Calculations on neutral interstitial B (B_i) in intermetallic CoNi7 [Fm-3m] (periodic cell with 32 atoms) with DFT-r2SCAN yield a DOS within ~0.4 eV of EF of 1.031 states/eV per atom, a spin polarization around the Fermi energy of -71.07 %, a total magnetization of the cell of 25.5 μB and a maximum spin magnetic moment on a single atom of 1.903 μB.